Computed values

Crystal  Space group  Theory  net magnetization [μB/atom]
CuInSn2SiN4  P21/c, #14  r2SCAN+rVV10  0.00